When an ordered monolayer of the carboxylic acid C12H24O2 (R-COOH → RCOO* + ½ H2, R = undecyl) on bare W(110) surface (4.72 molecules per nm², 1 per cell) is calculated with BEEF-vdW on rev-vdW-DF2 geometries (remark: not checked against measurements), the per-molecule reaction energy ΔE$_{r}$ (from the uncoated surface and gaseous reactant, ΔE$_{r}$ < 0 favorable) is -2.63 eV and the WF of the uncoated surface is 5.07 eV.

When an O atom (bonded to 3 Ga; 3.49 Å from the defect) at interstitial H (charge -1; as H on metal; nearest metals Ga at 1.6 Å, In at 2.5 Å, Ga at 3.0 Å, Ga at 3.2 Å and Ga at 3.5 Å) in a-In-Ga-O (cation ratio In:Ga = 1:5) is calculated with HSE06 on r2SCAN geometries (remark: such values missed their lab check; a learned potential made the glass; usually not the lowest form at this charge), the ¹⁷O QCC (C_Q) is 5.90 MHz.

We ran rev-vdW-DF2 on C$_{2}$H$_{5}$(a) → C$_{2}$H$_{4}$(a) + H(a) on IrAl(110)-Al/Ir (remark: not checked against measurements) and found that its energy change of the surface reaction, each species adsorbed on its own is -0.64 eV.

We ran LDA on r2SCAN+rVV10 geometries on a free-standing (111) slab of nonpolar orthorhombic (Pbcn) HfO$_{2}$ with 3 cation layers (indexed on a 4.9 × 5.7 × 5.2 Å cell, bare) (remark: not checked against measurements; it may have no barrier to the lower form; only metastable) and found that its E$_{surf}$ (mean of both faces) is 1.6 J/m2, its relative energy ΔE referenced to monoclinic P21/c bulk is 963.9 meV per cation and its absolute electrostatic potential energy difference between the vacuum regions on either side of the slab is 0.00 eV.